[ωB97M-V/SMD//B3LYP-D4] fourth intermediate in the aqueous oxidation of the Ge-H bond of GeF3-H by HO2⁻, 3 further explicit waters, etchant at 1 mol/L, multistep oxidation; at this point: adduct: Ge(central)–H(leaving) Wiberg index = 0.82, IAO atomic charge at the Ge centre = 1.51 e, net atomic charge of the leaving H from IAO population analysis = -0.19 e
[ωB97M-V/SMD//B3LYP-D4] first transition state in the aqueous oxidation of the Ge-H bond of Ge(GeH3)F2-H (a cluster model of germanium) by H2O2, 3 further explicit waters, etchant at 1 mol/L, multistep oxidation; at this point: Ge-O forms and 2 H transfers: Ge(central)–H(leaving) Wiberg index = 0.90, IAO atomic charge at the Ge centre = 1.11 e, net atomic charge of the leaving H from IAO population analysis = -0.11 e, forming-bond Ge–O Wiberg index = 0.45
[ωB97M-V/SMD//B3LYP-D4] intermediate in the aqueous oxidation of the Ge-H bond of Ge(GeH3)(OH)2-H (a cluster model of germanium) by HO2⁻, 3 further explicit waters, etchant at 1 mol/L, multistep oxidation; at this point: adduct: Ge(central)–H(leaving) Wiberg index = 0.87, IAO atomic charge at the Ge centre = 1.04 e, net atomic charge of the leaving H from IAO population analysis = -0.14 e
[ωB97M-V/SMD//B3LYP-D4] first transition state in the aqueous cleavage of the Ge-H bond of GeH(SiH3)F-H (a cluster model of SiGe) by HF, 3 further explicit waters, etchant at 1 mol/L, associative path; at this point: Ge-F forms and 2 H transfers: Ge(central)–H(leaving) Wiberg index = 0.94, IAO atomic charge at the Ge centre = 0.72 e, net atomic charge of the leaving H from IAO population analysis = -0.11 e, forming-bond Ge–F Wiberg index = 0.21
[ωB97M-V/SMD//B3LYP-D4] second transition state in the aqueous oxidation of the Ge-H bond of GeH(GeH3)(OH)-H (a cluster model of germanium) by HO2⁻, 3 further explicit waters, etchant at 1 mol/L, multistep oxidation; at this point: H-O forms, Ge-H breaks and O-O breaks (remark: probably too high, as this functional overestimates saddles with a long O-O bond): Ge(central)–H(leaving) Wiberg index = 0.59, IAO atomic charge at the Ge centre = 0.81 e, net atomic charge of the leaving H from IAO population analysis = -0.03 e
[ωB97M-V/SMD//B3LYP-D4] transition state in the aqueous cleavage of the Ge-H bond of GeH2(GeH3)-H (a cluster model of germanium) by HF, 3 further explicit waters, etchant at 1 mol/L, direct path with no adduct; at this point: Ge-F forms, Ge-H breaks and 4 H transfers: Ge(central)–H(leaving) Wiberg index = 0.46, IAO atomic charge at the Ge centre = 0.52 e, net atomic charge of the leaving H from IAO population analysis = -0.23 e, forming-bond Ge–F Wiberg index = 0.30
[ωB97M-V/SMD//B3LYP-D4] transition state in the aqueous oxidation of the Ge-H bond of GeH(SiH3)2-H (a cluster model of SiGe) by H2O2, 3 further explicit waters, etchant at 1 mol/L, one-step oxidation; at this point: Ge-O forms, H-O forms, Ge-H breaks, O-O breaks and 4 H transfers (remark: probably too high, as this functional overestimates saddles with a long O-O bond): Ge(central)–H(leaving) Wiberg index = 0.59, IAO atomic charge at the Ge centre = 0.11 e, net atomic charge of the leaving H from IAO population analysis = 0.06 e, forming-bond Ge–O Wiberg index = 0.13
[ωB97M-V/SMD//B3LYP-D4] transition state in the aqueous oxidation of the Ge-H bond of GeH(GeH3)(OH)-H (a cluster model of germanium) by peracetic acid, 3 further explicit waters, etchant at 1 mol/L, one-step oxidation; at this point: Ge-O forms, H-O forms, Ge-H breaks, O-O breaks and 2 H transfers (remark: probably too high, as this functional overestimates saddles with a long O-O bond): Ge(central)–H(leaving) Wiberg index = 0.66, IAO atomic charge at the Ge centre = 0.74 e, net atomic charge of the leaving H from IAO population analysis = -0.02 e, forming-bond Ge–O Wiberg index = 0.10